First-principles data

We ran r²SCAN with HSE06 band edges on Nb5Si3 on top of Si(100), with interfacial Zn (remark: this method failed its lab check) and found that its Schottky barrier height for electrons is 0.42 eV and its Schottky barrier height for holes is 0.70 eV.
When the Y2Si2O7(111)/TiN(001) interface is calculated with r²SCAN+rVV10 (remark: this method failed a lab check: a work of adhesion's change between two substrates), the reversible work per unit area to separate the interface into two free surfaces is 1.25 J/m², the work of adhesion (lesser of the work of separation and twice the metal surface energy) is 1.25 J/m² and the Young–Dupré contact angle is 107 degrees.
When TiSi on AlGaAs2(110) is calculated with r²SCAN, the interface energy per unit area is 1.15 J/m².
We ran r²SCAN+rVV10 with HSE06 band edges on As2O5(101) with a Zr(0001) overlayer (remark: this method failed a lab check: a barrier's change between two metals on one substrate) and found that its Schottky barrier height for electrons is 0.47 eV and its Schottky barrier height for holes is 3.32 eV.
We ran r²SCAN+rVV10 on the Mo2N(101)/GaSe(0001) [P63/mmc] interface (remark: this method failed a lab check: work of separation) and found that its work per unit area to separate the interface into two free surfaces is 1.42 J/m².
When the TiN(110)/Mo(110) interface is calculated with r²SCAN+rVV10, the reversible work per unit area to separate the interface into two free surfaces is 3.85 J/m², the work of adhesion (lesser of the work of separation and twice the metal surface energy) is 3.85 J/m², the Young–Dupré contact angle is 82 degrees and the separation between the metal and substrate slabs is 1.96 Å.
When the Bi(01-12)/Zn2SiO4(11-20) interface is calculated with r²SCAN+rVV10 (remark: this method failed a lab check: work of separation), the work per unit area to separate the interface into two free surfaces is 0.63 J/m².
We ran r²SCAN+rVV10 on the BAs(110)/Ag(111) interface and found that its separation between the metal and substrate slabs is 2.10 Å.
We ran r²SCAN+rVV10 with HSE06 band edges on Zn2SnO4(100) [spinel (110)] on HfPdSn(110) and found that its band offset VBM(Zn2SnO4) − VBM(HfPdSn) is -2.34 eV and its band offset CBM(Zn2SnO4) − CBM(HfPdSn) is -0.11 eV.
When crystalline Hf3MoN4 in contact with a-HfO2, with 7 O/nm² at the interface is calculated with r²SCAN (remark: a learned potential made the glass; this method failed its lab check), the effective metal work function is 4.734 eV.
We ran r²SCAN+rVV10 on the YbIn(110)/Mg2Ge(110) interface and found that its shortest interatomic distance across the interface is 2.86 Å and its dipole potential step across the interface is -0.02 eV.
When type-B NiSi2 contact on Si(111), NiSi2(111)∥Si(111), with In dopant atoms on interfacial Si sites (1.95×10¹⁴ cm⁻²) is calculated with r²SCAN (remark: an idealized interface; this method failed its lab check), the E(Si site, NiSi2 atomic layer 3) − E(main interface site) is 0.59 eV and the energy difference ΔE (Si site in the bulk-like region of NiSi2 minus main interfacial site) is 0.10 eV.